Calculated properties

- Nb₂Ir₂GaBi [I4̄2d]: r2SCAN ⟨V_Bader⟩(Nb) 15.1 Å^3, ⟨V_Bader⟩(Ir) 24.2 Å^3, ⟨V_Bader⟩(Ga) 15.2 Å^3, ⟨V_Bader⟩(Bi) 23.5 Å^3
- Ba2Ag3Zn2 [C2/m]: r2SCAN hyperbolic bandwidth 0.00 eV, average imaginary part of the interband relative permittivity (800–2500 nm) 34